formula & system & method & remark & result \\
\hline
4H-SiC(0001), with one H on each top Si atom, after replacing 9.2 H per nm² by F & 0.98 nm² cell & r²SCAN+rVV10 & a rebuilt layer, which a real surface needn't reach; on the hexagonally stacked one of this polytype's two terraces & mean QTAIM (Bader) atomic charge in the starting surface, surface Si subsequently bonded to 1 added F 2.87 e; mean net atomic charge (Bader) after modification, surface Si with 1 added F neighbors 3.04 e; avg. Si-C back bond length, surface before modification, intact bonds, surface Si with 1 added F 1.879 angstrom; avg. Si-C back bond length, modified surface, intact bonds, surface Si with 1 added F 1.870 angstrom \\
rearranged amorphous SiO$_{2}$ with free OH groups after adsorption of 2.8 HF/nm² & 1.45 nm² cell & r²SCAN+rVV10 & a rebuilt layer, which a real surface needn't reach; one patch of a glass that a learned potential made & mean Bader charge of lifted surface Si bonded to 1 F from the added atoms, before modification 3.35 e; ⟨q$_{Bader}$⟩ after modification, lifted surface Si bonded to 1 added F 3.36 e; initial mean length of the Si–O back bonds that survive modification, for surface Si that ends up lifted and bonded to 1 added F 1.627 angstrom; final mean length of the Si–O back bonds that survive modification, for surface Si lifted and bonded to 1 added F 1.618 angstrom \\